| Compound | Symmetry | Case | Theory | Remark | Result |
|---|---|---|---|---|---|
| Ti2InC | P63/mmc | +3.6% biaxial strain in the (10-10) plane, other dimensions held | r2SCAN+rVV10 | - | electronic density of states near the Fermi level (within about 0.2 eV) 0.311 states/eV per atom |
| ordered In0.4Al0.6N | R-3m, rhombohedral | at 5 gigapascals | HSE06 | - | calculated E_g (direct) 3.829 eV |
| CuPS3 | P42/mnm | +1.2% uniaxial strain along [001] | PBEsol | doubtful | mean electronic dielectric constant ε_∞ 7.625; static refractive index n(0) averaged over directions 2.761 |
| ordered K0.2Na0.8Br | R-3m, rhombohedral | - | r2SCAN | - | calculated electronic band gap 4.92 eV |